Ti<sub>4</sub>GaC<sub>2</sub>Bi (#187), neutral Bi vacancy (V<sub>Bi</sub>), simulation box of 32 atoms by DFT (PBE) => DOS within ~0.4 eV of E<sub>F</sub> 0.494 states/eV per atom
Janus SnSSe, 2D sheet, number of layers: 2 by rev-vdW-DF2 => directionally averaged hole effective mass (harmonic mean) 0.403 m_0